Calculated properties

We ran r2SCAN, with independent particles on NbVP4 (Cm, monoclinic) and found that its k_film(365 nm) is 2.44 and its film n at 365 nm is 4.19.
When LiScIrSb (F-43m, cubic) is calculated with r2SCAN with the gap of HSE06, with independent particles, the k_film(365 nm) is 2.29 and the film n at 365 nm is 3.54.
We ran r2SCAN, with independent particles on Ti2TaRe3 (P-3m1, trigonal) and found that its k_film(365 nm) is 2.62 and its film n at 365 nm is 4.08.
We ran r2SCAN with the gap of HSE06, with independent particles on YTaIr2Sb2 (Pmn21) and found that its k_film(365 nm) is 2.52 and its film n at 365 nm is 4.15.
We ran r2SCAN with the gap of HSE06, with independent particles on Ag3Ge5P6 (I-43m, cubic) and found that its k_film(365 nm) is 2.39 and its film n at 365 nm is 4.31.
We ran r2SCAN, with independent particles on Zr3S4 (Cmmm) and found that its k_film(365 nm) is 1.00 and its film n at 365 nm is 1.93.
When RhVO4 (rhodium orthovanadate) (P21212, orthorhombic) is calculated with r2SCAN+U with the gap of HSE06, with independent particles, the k_film(365 nm) is 1.62 and the film n at 365 nm is 2.50.
When ordered Sn0.8Ge0.2Se (Pnma, orthorhombic) is calculated with r2SCAN+rVV10 with the gap of HSE06, with independent particles, the k_film(365 nm) is 2.38 and the film n at 365 nm is 3.73.